formula, system, theory, remark, result
amorphous InGaZnO4, "Zn atom (bonded to 5 O at 1.95 to 2.18 Å), defect-free, quenched sample 4", HSE06 on r²SCAN geometries, such values missed their lab check; a learned potential made the glass, ⁶⁷Zn quadrupole coupling C_Q (eQV_zz/h) -16.9 MHz
alpha-quartz silicon dioxide, "phosphorus-for-oxygen substitution, total magnetic moment 1 μB for q = 0 and 0 μB for q = -1", HISS, this method missed its lab check, E(0/-1) - E_VBM 5.72 eV; E_CBM - E(0/-1) 3.25 eV